First-principles data

At the v2-sregTM level, a sheet of NbS2 in P-6m2 (1 layer) shows a vacuum work function of 6.19 eV.